formula & system & functional & remark & result \\
\hline
TiO$_{2}$ (rutile, 12 f.u.) with B-for-Ti substitution (×3) and interstitial B (×1) & lowest-energy arrangement identified, unstressed, P1, a ≤ b in the ideal rutile setting, single-domain constant-strain response at 0 K & PBEsol & the same calculation in r2SCAN+rVV10 missed its lab check; the rutile cell is partly reconstructed; the rutile cell can't hold a distortion that may lower it; the cell is polar, so this may be a frozen ferroelectric's response; undoped rutile TiO2 comes out much too soft & mean static permittivity 46.3; static permittivity along a 54.5; static permittivity along b 44.6; static permittivity along c 39.7 \\
anatase TiO2 with 1 Pb for Ti and 2 interstitial H in 16 formula units & lowest arrangement found, stress-free, space group C2, the ideal anatase cell's axes a ≤ b, single domain at 0 K and fixed strain & r²SCAN+rVV10 with PBEsol's Born charges and ε∞ & this method missed its lab check & mean static permittivity 38.6; static permittivity along a 43.6; static permittivity along b 43.6; static permittivity along c 28.4 \\
monoclinic ZrO$_{2}$, space group P21/c, with Si on 3.12% and Ce on 3.12% of cation sites & zero stress, one Zr$_{30}$SiCeO$_{64}$ special quasirandom structure (SQS) & LDA & - & mean static permittivity (at fixed strain) 19.3; lowest principal static permittivity (at fixed strain) 16.4; middle principal static permittivity (at fixed strain) 19.7; highest principal static permittivity (at fixed strain) 21.7 \\
perovskite superlattice with SrTiO$_{3}$ and BaZrO$_{3}$ layered parallel to the (111) plane & 1:1 cation-plane layering, stress-free cell, P1 symmetry, pc axes with a ≤ b ≤ c, single domain at 0 K under fixed strain & PBEsol & the same calculation in r2SCAN+rVV10 missed its lab check; a very soft mode makes the permittivity uncertain normal to the layers; its symmetry isn't settled; omits the quantum motion that keeps real SrTiO3 non-polar & mean static permittivity 172; static permittivity normal to the layers 160; static permittivity along a 179; static permittivity along b 246; static permittivity along c 89.8 \\
perovskite SrZrO3 with 1 Bi for Sr and 1 Li for Sr in 8 formula units & lowest arrangement found, stress-free, space group Pm, pseudocubic axes a ≤ b ≤ c, single domain at 0 K and fixed strain & PBEsol & the same calculation in r2SCAN+rVV10 missed its lab check; the cell is polar, so this may be a frozen ferroelectric's response & mean static permittivity 41.3; static permittivity along a 38.1; static permittivity along b 39.4; static permittivity along c 46.4 \\
polar orthorhombic (Pca21) Hf0.5Zr0.5O2 with Se on 6.25% of the anion sites & stress-free, one quasi-random Hf16Zr16O60Se4 cell & HSE06 & - & mean static permittivity (at fixed strain) 26.7; static permittivity along the long axis a (at fixed strain) 23.2; static permittivity along b (at fixed strain) 26.4; static permittivity along the polar axis c (at fixed strain) 30.5 \\
polar o-HfO$_{2}$ with 6.25% of the cations replaced by Y, placed by filling adjacent cation planes normal to its b axis in turn, and 1.56% of the O sites vacant for compensation & Hf$_{30}$Y$_{2}$O$_{63}$ cell at its equilibrium lattice parameters & r²SCAN+rVV10 & - & mean static permittivity (at fixed strain) 21.3; static permittivity along the long axis a (at fixed strain) 18.8; static permittivity along b (at fixed strain) 22.4; static permittivity along the polar axis c (at fixed strain) 22.7 \\
Pca2₁ ZrO$_{2}$ with 3.12% Y on cation sites and 1.56% H on anion sites & zero stress, one Zr$_{31}$YO$_{63}$H special quasirandom structure (SQS) & HSE06 & - & mean static permittivity (at fixed strain) 24.6; static permittivity along the long axis a (at fixed strain) 20.7; static permittivity along b (at fixed strain) 26.3; static permittivity along the polar axis c (at fixed strain) 26.7 \\
Nb-doped KTaO$_{3}$ perovskite (4 Nb replacing Ta per 8 f.u.) & SQS (one configuration), zero-stress relaxation, monoclinic Cc, pseudocubic a ≤ b ≤ c, single domain at 0 K, constant strain (clamped) & PBEsol & the same calculation in r2SCAN+rVV10 missed its lab check; the cell is polar, so this may be a frozen ferroelectric's response; the soft mode is very sensitive to the pseudopotentials & mean static permittivity 104; static permittivity along a 109; static permittivity along b 102; static permittivity along c 102 \\
monoclinic Hf$_{0.5}$Zr$_{0.5}$O$_{2}$, space group P21/c, with Ca on 3.12% and W on 3.12% of cation sites & zero stress, one Hf$_{15}$Zr$_{15}$CaWO$_{64}$ special quasirandom structure (SQS) & LDA & - & mean static permittivity (at fixed strain) 19.0; lowest principal static permittivity (at fixed strain) 15.4; middle principal static permittivity (at fixed strain) 19.8; highest principal static permittivity (at fixed strain) 21.7 \\
charge-compensated Ga-doped tetragonal Hf$_{0.25}$Zr$_{0.75}$O$_{2}$ (P42/nmc) with Ga on 12.5% of cation sites and vacancies on 3.12% of O sites & zero stress, one Zr$_{21}$Hf$_{7}$Ga$_{4}$O$_{62}$ special quasirandom structure (SQS) & r2SCAN & the same calculation in r2SCAN+rVV10 missed its lab check; the tetragonal cell is distorted, and is tetragonal only on average & mean static permittivity (at fixed strain) 27.0; lowest principal static permittivity (at fixed strain) 23.0; middle principal static permittivity (at fixed strain) 28.1; highest principal static permittivity (at fixed strain) 29.8 \\
Nd/Al co-doped BaTiO$_{3}$ perovskite (3 Nd replacing Ba and 3 Al replacing Ti per 8 f.u.) & single stress-free SQS, space group P1, pseudocubic axes a ≤ b ≤ c, single-domain response at 0 K and constant strain & r²SCAN+rVV10 with PBEsol's Born charges and ε∞ & this method missed its lab check; a very soft mode makes the permittivity uncertain along one axis; functionals disagree over twofold along one direction; the cell is polar, so this may be a frozen ferroelectric's response & mean static permittivity 159; static permittivity along a 58.0; static permittivity along b 295; static permittivity along c 125 \\
polar orthorhombic (Pca21) ZrO2 with Y on 12.5% of the cation sites, Si on 6.25% of the cation sites and compensating vacancies on 3.12% of the O sites & stress-free, one quasi-random Zr26Y4Si2O62 cell & PBEsol & - & mean static permittivity (at fixed strain) 31.7; static permittivity along the long axis a (at fixed strain) 23.1; static permittivity along b (at fixed strain) 28.7; static permittivity along the polar axis c (at fixed strain) 43.4 \\
monoclinic HfO$_{2}$, space group P21/c, with Sc on 12.5% and W on 6.25% of cation sites & zero stress, one Hf$_{26}$Sc$_{4}$W$_{2}$O$_{64}$ special quasirandom structure (SQS) & r2SCAN & - & mean static permittivity (at fixed strain) 18.9; lowest principal static permittivity (at fixed strain) 15.3; middle principal static permittivity (at fixed strain) 19.6; highest principal static permittivity (at fixed strain) 21.8 \\
anatase TiO2 with 1 La for Ti and 1 P for Ti in 16 formula units & lowest arrangement found, stress-free, space group P1, the ideal anatase cell's axes a ≤ b, single domain at 0 K and fixed strain & PBEsol & the same calculation in r2SCAN+rVV10 missed its lab check; the cell is polar, so this may be a frozen ferroelectric's response & mean static permittivity 43.5; static permittivity along a 47.3; static permittivity along b 54.5; static permittivity along c 28.5 \\
Sr/Hf co-doped BaTiO$_{3}$ perovskite (4 Sr replacing Ba and 4 Hf replacing Ti per 8 f.u.) & single stress-free SQS, space group P1, pseudocubic axes a ≤ b ≤ c, single-domain response at 0 K and constant strain & LDA & the same calculation in r2SCAN+rVV10 missed its lab check; the cell is polar, so this may be a frozen ferroelectric's response & mean static permittivity 56.9; static permittivity along a 56.8; static permittivity along b 61.8; static permittivity along c 52.2 \\
polar orthorhombic (Pca21) HfO2 with S on 3.12% of the anion sites & stress-free, Hf32O62S2 cell & HSE06 & - & mean static permittivity (at fixed strain) 21.7; static permittivity along the long axis a (at fixed strain) 19.5; static permittivity along b (at fixed strain) 23.1; static permittivity along the polar axis c (at fixed strain) 22.6 \\
tetragonal (P42/nmc) Hf0.5Zr0.5O2 with Y on 6.25% of the cation sites and Cl on 3.12% of the anion sites & stress-free, one quasi-random Hf15Zr15Y2O62Cl2 cell & HSE06 & the same calculation in r2SCAN+rVV10 missed its lab check; the tetragonal cell is distorted, and is tetragonal only on average & mean static permittivity (at fixed strain) 47.0; lowest principal static permittivity (at fixed strain) 19.8; middle principal static permittivity (at fixed strain) 51.9; highest principal static permittivity (at fixed strain) 69.2 \\
N-doped monoclinic Hf$_{0.5}$Zr$_{0.5}$O$_{2}$ (P21/c) with N on 3.12% of anion sites and charge-compensating vacancies on 1.56% of O sites & ε$_{xx}$ = ε$_{yy}$ = -2% referred to the polar phase's (001) plane, this phase's own lowest-energy orientation, one SQS realization, Hf$_{16}$Zr$_{16}$O$_{61}$N$_{2}$ & r2SCAN & not checked against measurements & mean static permittivity (at fixed strain) 17.9; static permittivity normal to the film (at fixed strain, with its long axis along the film's normal and its twofold axis in the film's plane) 15.8; mean optical permittivity 4.81; lowest principal static permittivity (at fixed strain) 15.4; middle principal static permittivity (at fixed strain) 19.0; highest principal static permittivity (at fixed strain) 19.4 \\
P42/nmc tetragonal HfO$_{2}$:(La,F), La on 12.5% of cation sites, F on 6.25% of anion sites & zero stress, one Hf$_{28}$La$_{4}$O$_{60}$F$_{4}$ special quasirandom structure (SQS) & LDA & the same calculation in r2SCAN+rVV10 missed its lab check; the tetragonal cell is distorted, and is tetragonal only on average & mean static permittivity (at fixed strain) 28.2; lowest principal static permittivity (at fixed strain) 23.7; middle principal static permittivity (at fixed strain) 27.2; highest principal static permittivity (at fixed strain) 33.6 \\
rutile TiO2 with 1 W for Ti and 2 N for O in 16 formula units & lowest arrangement found, stress-free, space group Fmm2, the ideal rutile cell's axes a ≤ b, single domain at 0 K and fixed strain & r²SCAN+rVV10 with PBEsol's Born charges and ε∞ & this method missed its lab check; a very soft mode makes the permittivity uncertain along one axis; functionals disagree over twofold along one direction; the cell is polar, so this may be a frozen ferroelectric's response; undoped rutile TiO2 comes out much too soft & mean static permittivity 680; static permittivity along a 870; static permittivity along b 870; static permittivity along c 295 \\
monoclinic HfO$_{2}$ of space group P21/c doped with Al at a 6.25% cation-site fraction and H at a 3.12% anion-site fraction & zero stress, one Hf$_{30}$Al$_{2}$O$_{62}$H$_{2}$ special quasirandom structure (SQS) & r²SCAN+rVV10 & - & mean static permittivity (at fixed strain) 16.9; lowest principal static permittivity (at fixed strain) 14.1; middle principal static permittivity (at fixed strain) 17.4; highest principal static permittivity (at fixed strain) 19.2 \\
ZrO$_{2}$:(Ca,Ta) in the polar Pca2₁ phase, on 6.25% and 12.5% of cation sites respectively & zero stress, one Zr$_{26}$Ta$_{4}$Ca$_{2}$O$_{64}$ special quasirandom structure (SQS) & r²SCAN+rVV10 & - & mean static permittivity (at fixed strain) 27.4; static permittivity along the long axis a (at fixed strain) 22.1; static permittivity along b (at fixed strain) 31.5; static permittivity along the polar axis c (at fixed strain) 28.6 \\
Er/F co-substituted anatase TiO$_{2}$ with 1 Er on the Ti sublattice and 1 F on the O sublattice per 16 f.u. & minimum-energy configuration found, stress-free cell, Pmm2 symmetry, a ≤ b referred to the ideal anatase cell, single domain at 0 K, mechanically clamped & LDA & the same calculation in r2SCAN+rVV10 missed its lab check; a very soft mode makes the permittivity uncertain along one axis; functionals disagree over twofold along one direction; functionals disagree on whether it's polar; the cell is polar, so this may be a frozen ferroelectric's response & mean static permittivity 121; static permittivity along a 49.2; static permittivity along b 287; static permittivity along c 25.2 \\